First-principles data

amorphous In-Ga-O with In:Ga = 1:1, O atom (bonded to 3 Ga at 1.83 to 2.14 Å), pristine structure from quench run 4
functional: r²SCAN with semicore states
remark: such values missed their lab check; a learned potential made the glass
¹⁷O quadrupolar coupling constant C_Q: 6.28 MHz

W_Nb defect at the (11-20) 180° domain wall in R3c LiNbO3, Y wall, q = +1, defect at rhombohedral fractional coordinates (0, 0, 0) of the non-polar parent, wall area per defect 82 Å²
functional: LDA on r²SCAN+rVV10 geometries
remark: not checked against measurements; uncorrected for its images' field, which can attract the wall
easier-direction activation barrier for a domain-wall step across the defect: 0.196 eV
domain-wall step barrier through the defect, harder direction: 0.196 eV
maximum cumulative energy rise as the domain wall passes the defect, easier direction: 0.199 eV
overall migration barrier of the domain wall past the defect in the harder direction: 0.199 eV

low-density amorphous InGaZnO4 (4.75 g/cm³), O atom (bonded to 2 In and 1 Ga; 3.82 Å from the defect) at interstitial H (charge +1; as a hydroxyl; nearest metals Zn at 2.4 Å, Ga at 2.5 Å, Ga at 2.6 Å, In at 2.8 Å and In at 3.0 Å)
functional: r2SCAN
remark: such values missed their lab check; a learned potential made the glass; includes a lasting rearrangement of the glass
¹⁷O quadrupolar coupling constant C_Q: 4.73 MHz
electric field gradient asymmetry parameter: 0.43

gaseous Sn(NH2)⁺, singlet, cation of: amidotin
functional: ωB97X-D3(BJ)
Sn-N internuclear distance: 1.953 Å

H/Si(100), coverage 10.2 H nm⁻², adsorbed on the clean p(2×2) buckled-dimer reconstruction, 1.18 nm² slab cell
functional: r²SCAN+rVV10
remark: a rebuilt layer, which a real surface needn't reach
mean Bader charge before modification of surface Si bonded to 1 H of the added atoms: -0.01 e
⟨q_Bader⟩ after modification, surface Si coordinated by 1 added H: 0.69 e
average initial length of the Si–Si back bonds left unbroken by the modification, for surface Si atoms that bond to 1 added H: 2.352 Å
mean Si–Si back-bond length after modification, intact back bonds of surface Si bonded to 1 added H: 2.376 Å

unsupported (111) thin film of fluorite-structured CeO2 (Fm-3m) with 5 cation layers, after adsorption of 5 H2O per 51 Å² on each of the two surfaces
functional: PBEsol on r²SCAN+rVV10 geometries
remark: not checked against measurements
energy relative to the bulk cubic (fluorite, Fm-3m) phase and free H2O at 0 K: -117.5 meV per cation

amorphous Si3N4 with 4.3 NH2 and 4.3 NH per nm², reaction [C5H7O2]* + Hf(OtBu)4 → OtBu* + [C5H7O2]Hf(OtBu)3 (Hf(OtBu)4 = tetrakis(tert-butoxo)hafnium) at a full inhibitor layer of acetylacetone (enol) (bound by Hacac + NH2* → C5H7O2* + NH3; 3.4 per nm²), less one molecule per cell,, 1.16 nm² cell
functional: optB88-vdW//r²SCAN+rVV10
remark: not checked against measurements; crowded by its periodic images; from a constrained structure, not a true saddle; its edge-sharing tetrahedra may be unusually reactive; one patch of a glass that a learned potential made; the slab has a lower form
surface reaction barrier starting from the adsorbed state: 4.79 eV

elementary step CHNH2* + * → CNH2* + H* on Ir(111)
functional: rev-vdW-DF2
remark: this method missed its lab check
Ea from the adsorbed reactant: 0.86 eV

amorphous In-Ga-O with In:Ga = 2:1, O atom (bonded to 1 In and 2 Ga; 2.56 Å from the defect) at interstitial H (charge -1; as a hydroxyl; nearest metals In at 2.5 Å, Ga at 2.5 Å, In at 2.6 Å, In at 2.6 Å and In at 2.9 Å)
functional: r2SCAN
remark: not checked against measurements; a learned potential made the glass; it may ionize in a larger cell; metals trap two of the electrons, and in HSE06 such forms are almost never as stable as charge +1; includes a lasting rearrangement of the glass; without the cell's charged background, about 0.2 eV higher per unit of positive charge; with the core hole its sign may differ
O 1s binding energy shift in the initial-state approximation, relative to the O mean in the pristine film: -0.38 eV
initial-state contribution to the O 1s binding energy shift, referenced to the same atom with no defect present: 0.08 eV

O vacancy with added H near the interface of amorphous Al2O3 on β-Ga2O3(-201), 1.1 angstroms inside the Al2O3 (amorphous) from interface 1
functional: HSE06
remark: one site in one model; a lower structure may be missing; the passivant doesn't stay bonded at the defect; a nearby site is lower; a lower state of another sort isn't counted; not checked against measurements
binding energy (positive if bound) relative to interstitial H 5.3 Å into the amorphous Al2O3 (Fermi level at the VBM of β-Ga2O3): -1.04 eV
binding energy (positive if bound) relative to interstitial H 5.3 Å into the amorphous Al2O3 (Fermi level at mid-gap of β-Ga2O3): -1.04 eV

HfReSi (P-62m), r2SCAN-relaxed structure
functional: HSE06 + Boltzmann transport with a constant relaxation time
remark: the same calculation in r2SCAN missed its lab check on Hall coefficients for a constant mean free path; so anisotropic that a polycrystal's value can lie far from the mean
initial slope dρ_H/dB of the ordinary Hall resistivity for B ∥ a at 295 K (negative if electron-like): 9.68 ×10⁻¹⁰ m³/C
low-field ordinary RH (295 K, H ∥ c): 14.6 ×10⁻¹⁰ m³/C
ordinary Hall coefficient R0 in the weak-field limit at 295 K, averaged over directions (negative for electron-like carriers): 11.3 ×10⁻¹⁰ m³/C

alpha-cristobalite SiO2 (101) surface carrying 4.9 × 10¹⁴ single silanols/cm², band of the Si-O stretch of O bonded to Hf and Si (one mode per cell) at the reacting site after the step O-H* + Hf(NEtMe)4 → O-Hf(NEtMe)3* + HNEtMe, 1.6 nm² per periodic cell
functional: r²SCAN+rVV10
remark: not checked against measurements; the product may have lower forms
IR band intensity per simulation cell (electric field along the surface normal): 73 km/mol

Al_5 on θ-TaN(0001) terminated by 1 ML NH at the next N sites, lowest-energy geometry found, no chemical reaction with the support
functional: r²SCAN+rVV10
remark: this method missed its lab check; the program warned about an electronic state; the slab's magnetism may be an artefact; an idealized termination
energy released per atom when isolated adatoms aggregate into the cluster (positive if exothermic): -0.62 eV
energy per atom above the bulk-metal reference: 0.36 eV
Eb/n relative to isolated gas-phase atoms (positive = bound): 3.38 eV
splitting energy into 3-atom + 2-atom adsorbed clusters: -0.57 eV

SiHCl3 on the Ge(100)-(2×1):Cl surface, one Cl on every dimer atom, molecular adsorbate, areal density 0.78 nm⁻²
functional: r²SCAN+rVV10
surface distortion energy: 0.00 eV
adsorbate distortion energy: 0.00 eV
adsorbate-slab interaction energy, excluding deformation energies: -0.27 eV
nonlocal dispersion contribution to the adsorption energy: -0.20 eV
ΔZPE_ads: 0.01 eV
top harmonic vibrational wavenumber of the adsorbate: 2327 cm^-1

reaction MoO2(acac)2* + O* → MoO2(acac)* + CH3C(O)2CHC(CH3)O* on Mo(110), acac: acetylacetonate
functional: r²SCAN+rVV10//rev-vdW-DF2
remark: the same calculation in rev-vdW-DF2 missed its lab check; the saddle has no imaginary mode on a rigid slab
activation barrier from reactants adsorbed at infinite separation: 1.71 eV

hexagonal La2O3 (P-3m1), Si_i migration, path: the lowest for long-range travel within one plane, charge 0
functional: HSE06
remark: a rival form or path lies close; not checked against measurements
migration volume ΔVm = ∂Em/∂P: 2.4 Å^3
biaxial strain sensitivity of the activation energy for migration, (001) plane, tension positive: 38 meV/%
min. dE_m/dε over orientations (uniaxial stress ∥ [100], tensile ε > 0): -28 meV/%
maximum strain derivative of the migration barrier over orientations, uniaxial stress along [100] (tensile strain positive): 74 meV/%

HF-induced Ge-H cleavage in GeH(GeH3)2-H (Ge cluster model, aqueous), 1 M etchant, +3 explicit H2O, direct reaction, no adduct formed
functional: PBE0-D3(BJ)/SMD//B3LYP-D4
remark: this method missed its lab check; the change with temperature is unreliable; ωB97M-V's barriers for Ge and SiGe are far above those from measured etch rates
log10 of the Eyring rate constant per bond (s⁻¹) at 80 °C and 1 M etchant: -9.4

CH4* → CH3* + H* on Co/Si-terminated CoSi2(110)
functional: harmonic transition-state theory on optB88-vdW//rev-vdW-DF2
remark: the same calculation in rev-vdW-DF2 missed its lab check on barriers
base-10 logarithm of the forward reaction rate constant in s⁻¹ at 200 °C: 0.5
base-10 logarithm of the forward reaction rate constant in s⁻¹ at 300 °C: 2.2
base-10 logarithm of the forward reaction rate constant in s⁻¹ at 400 °C: 3.4
300 °C reverse rate constant per site at unit coverages, log10(k/s⁻¹): 5.3
log10 of the reaction probability per incident gas molecule at 300 °C: -8.8

oxidative addition reaction CuCl + SiH2Cl2 → Cu(SiH2Cl)Cl2 in the gas phase
functional: PBE0-D3(BJ)//ωB97X-D3(BJ)
remark: the same calculation in ωB97M-V missed its lab check on activation energies
enthalpy barrier at 298 K with respect to the free reactants on the triplet potential energy surface: 213.7 kJ mol⁻¹

amorphous In-Ga-Zn-O (In:Ga:Zn = 4:2:3), O atom (neighbours Ga at 1.88 Å (which has 4 O), In at 2.05 Å (5 O), In at 2.06 Å (5 O); 2.43 Å from the defect) at an O vacancy (charge 0; the missing O was bonded to 3 In and 1 Zn; nearest metals Zn at 1.8 Å, In at 2.1 Å, In at 2.6 Å, In at 2.7 Å and Ga at 3.1 Å)
functional: LAK ΔSCF on r²SCAN geometries
remark: not checked against measurements; a learned potential made the glass
O 1s binding energy relative to the average for oxygen in the defect-free film: -0.06 eV

triply charged cation [Au(NH3)3(H2O)]³⁺ in water, sq. planar, 2S + 1 = 1
functional: B3LYP-D4/C-PCM with no outer waters
length of the O–H bond to the most positive H atom: 0.979 Å
zero-point energy: 382.4 kJ mol⁻¹
coordination number of Au: 4

outward diffusion of O at the Al/Sc-terminated Al3Sc(111) surface, 1.1 O atoms/nm², from its most stable site up to 2.15 Å deep to that on the surface
functional: BEEF-vdW + harmonic transition-state theory on rescaled rev-vdW-DF2 geometries and vibrations
remark: not checked against measurements
log10 k (k in s⁻¹) at 200 °C: 9.4
log10 k (k in s⁻¹) at 300 °C: 10.0
log10 k (k in s⁻¹) at 400 °C: 10.5

single F-for-O substitution in an amorphous oxide with cation composition In:Ga:Zn = 1:3:6, on a threefold O site with Ga (1.82, 1.83 Å) and Zn (1.98 Å) neighbors in the defect-free host, Fermi energy at the conduction band edge, with respect to ½F2 and ½O2
functional: DD-PBE0
remark: a learned potential made the glass; not checked against measurements; one site in one model; the ion has left its site, so it's more like an interstitial near a neutral vacancy
E^f (q = -1): -0.02 eV

bare Ru(0001) surface, methoxo(methyl)bis(methylcyclopentadienyl)hafnium adsorbed on a full inhibitor layer of (dimethylamino)trimethylsilane (bound by SiMe3(NMe2) → SiC5H14N* + ½ H2; 1.9 per nm²), less one molecule per cell,, in-plane cell area 1.57 nm²
functional: transition-state theory on optB88-vdW//r²SCAN+rVV10
remark: not checked against measurements; with estimated vibrations
Ea(molecular desorption, 250 °C) in the Arrhenius rate law: 1.46 eV
log10 of the molecular desorption rate constant in s⁻¹ at 150 °C: 4.0
log10 of the molecular desorption rate constant in s⁻¹ at 250 °C: 7.3
log10 of the molecular desorption rate constant in s⁻¹ at 350 °C: 9.6

monoclinic HfO2, Hf self-interstitial, lowest-energy configuration for each charge state
functional: HSE06
remark: not checked against measurements
algebraically smallest eigenvalue of Pij, the elastic dipole tensor, in the +2 charge state with EF at the valence-band edge (positive if the crystal expands): 10.9 eV
second-largest principal value of the elastic dipole tensor Pij at q = +2 with the Fermi level at the valence band edge (positive sign for expansion): 24.6 eV
P_max(q = +2, EF = E_VBM), largest eigenvalue of the elastic dipole tensor (positive = expansion): 25.6 eV

transition state in the aqueous cleavage of the Zr-N bond of ZrF3-NHZr(OH)3 (a cluster model of the oxidised surface of a nitride of Zr) by OH⁻, 3 further explicit waters, etchant at 1 mol/L, hydrolysis; at this point: Zr-N breaks
functional: B3LYP-D4/C-PCM
distance between the central Zr and the leaving N: 3.642 Å
magnitude of the imaginary frequency ν‡: 46 cm^-1

unsupported (112) thin film of I41/amd anatase TiO2 with a thickness of 6 metal-atom layers, after adsorption of 1 HF per 29 Å² on each of the two surfaces
functional: LDA on r²SCAN+rVV10 geometries
remark: not checked against measurements; these methods wrongly put other TiO2 phases below rutile
total energy referenced to the bulk P42/mnm rutile phase and isolated HF molecules (T = 0 K): -9.9 meV per cation
parent-crystal energy referenced to the bulk P42/mnm rutile phase: -35.8 meV per cation

the gas-phase ion-pair formation e⁻ + SnMeBr3 → SnMeBr2⁺ + Br⁻ + e⁻
functional: ωB97M-V//ωB97X-D3(BJ)
remark: not checked against measurements
thermochemical reaction threshold ΔE(0 K): 7.48 eV

amorphous In-Ga-Zn-O (In:Ga:Zn = 5:1:3), O atom (bonded to 3 In; 3.42 Å from the defect) at an O vacancy (charge +2; the missing O was bonded to 2 In and 2 Zn; nearest metals In at 2.4 Å, Zn at 2.5 Å, Zn at 2.5 Å, In at 2.7 Å and Zn at 3.0 Å)
functional: HSE06 on r²SCAN geometries
remark: such values missed their lab check; a learned potential made the glass; the sign means little, as η is near 1
¹⁷O quadrupolar coupling constant C_Q: 4.32 MHz

Cl atom elimination from RhF2Cl upon gas-phase electron capture to leave the RhF2⁻ anion
functional: ωB97M-V//ωB97X-D3(BJ)
remark: not checked against measurements
thermochemical reaction threshold ΔE(0 K): -0.66 eV

reaction Cu(dmap)2* → Cu(CH3N(CH3)CH2CH(CH2)O)(dmap)* + H* on Al-terminated θ-CuAl2(001) precovered with 1.1 dmap per nm², 1.83 nm² cell, dmap: 1-dimethylamino-2-propoxide
functional: harmonic transition-state theory on RPBE//rev-vdW-DF2
remark: the surface itself rearranges; may be too fast, as any rise to the separated fragments isn't counted
base-10 logarithm of the forward reaction rate constant in s⁻¹ at 200 °C: -5.4
base-10 logarithm of the forward reaction rate constant in s⁻¹ at 300 °C: -2.2
base-10 logarithm of the forward reaction rate constant in s⁻¹ at 400 °C: 0.0
log10 of the reactive uptake coefficient at 300 °C, excluding site blocking by the layer: -7.3

two-atom system of uncharged Ar and Cd in free space, lowest electronic state found, relative to the separated-atom limit
functional: scalar-relativistic MP2
remark: not checked against measurements
interaction energy at a separation of 0.3 Å: 6070.8 eV
interaction energy at a separation of 0.35 Å: 4145.4 eV
interaction energy at a separation of 0.4 Å: 2899.7 eV
interaction energy at a separation of 0.5 Å: 1560.7 eV
interaction energy at a separation of 0.6 Å: 918.4 eV
interaction energy at a separation of 0.7 Å: 545.0 eV